DFT results

r²SCAN predicts that palladium copper selenide (PdCuSe₄) [P2/m, No. 10] has a Se–neighbour distance averaged over the 3 closest atoms of 2.461 angstrom. HSE06+D3 gives In₂SeSH₂ [P1, No. 1] (1 + 1 superlattice) a Se–neighbour distance averaged over the 3 closest atoms of 2.620 angstrom.